Simulation summary

Crystal & System & Method & Remark & Result \\
\hline
reaction TiBr4* + Si* → TiBr3* + SiBr* on Si/Ti-terminated C54-TiSi2(131) (axes a < b < c) & - & r²SCAN+rVV10//rev-vdW-DF2 & this method puts whole depositions too far uphill & ΔE$_{rxn}$ (species adsorbed separately) 0.68 eV \\
cubic diamond (C) & Fe$_\text{i}$ & HSE06 & a lower state may be missing; this method missed its lab check & q$_{min}$ (lowest stable charge state) -2 e \\
first intermediate in the aqueous cleavage of the Ge-O bond of Ge(OH)2F-OSiH3 (a cluster model of SiGe's oxide) by HF with H3O⁺ & 3 further explicit waters, etchant at 1 mol/L, its parts already together, associative path; at this point: adduct & ωB97M-V/SMD//B3LYP-D4 & - & Ge-O WBO (bond to leaving group) 0.64; charge of the central Ge in Knizia's intrinsic atomic orbital scheme 1.82 e; leaving-oxygen IAO charge -0.95 e \\
gas-phase dissociative electron attachment e⁻ + NiCp → Ni⁻ + Cp & - & PBE0-D3(BJ)//ωB97X-D3(BJ) & not checked against measurements & thermodynamic threshold energy at 0 K 1.69 eV \\
Al$_{0.75}$Sc$_{0.25}$N:B (12.5 cat%), layered hexagonal structure with the layers fixed flat & unstressed, disorder represented by a single Al$_{30}$Sc$_{12}$B$_6$N$_{48}$ quasirandom cell & LDA & not checked against measurements & lattice constant a 3.281 Å; unit-cell parameter c 4.336 Å \\
an isolated pair of neutral Si and Sn atoms & lowest electronic state found, relative to the separate atoms & scalar-relativistic Hartree-Fock & not checked against measurements & energy relative to the separated atoms at R = 2.2 Å -0.527 eV \\
clean (0001) surface of ruthenium in comparison with amorphous HfO$_2$ bearing 6.7 OH per square nanometer & initial uptake of tetrakis(tert-butoxo)hafnium after the inhibitor acetylacetone (enol) (100 Pa; a full layer wherever it stays), precursor supplied at 10 Pa & transition-state theory on r²SCAN+rVV10 (no better than guessing on published processes) & this method missed its lab check on sticking probabilities; first steps on ideal surfaces, not a film's selectivity; one patch of a glass that a learned potential made; the limits are for a further step that takes 1 s or no time; this approach missed its lab check on selectivity; uptake on HfO2 may be too low & minimum log10 ratio of the uptake rate on Ru(0001) to that on HfO$_2$ at 150 °C 29.9; minimum log10 ratio of the uptake rate on Ru(0001) to that on HfO$_2$ at 250 °C 25.0; minimum log10 ratio of the uptake rate on Ru(0001) to that on HfO$_2$ at 350 °C 21.6; upper limit of log10 of the uptake rate on Ru(0001) over that on HfO$_2$ at 150 °C 37.8; upper limit of log10 of the uptake rate on Ru(0001) over that on HfO$_2$ at 250 °C 31.4; upper limit of log10 of the uptake rate on Ru(0001) over that on HfO$_2$ at 350 °C 27.0 \\
pair of neutral V and Rb atoms in vacuum & pair energy minus the sum of the isolated-atom energies, lowest state found & scalar-relativistic MP2 & not checked against measurements; less sure, as one determinant describes the pair poorly & energy relative to the separated atoms at R = 2 Å 2.647 eV; energy relative to the separated atoms at R = 2.2 Å 1.384 eV; energy relative to the separated atoms at R = 2.4 Å 0.588 eV; energy relative to the separated atoms at R = 2.6 Å 0.109 eV; energy relative to the separated atoms at R = 2.8 Å -0.185 eV \\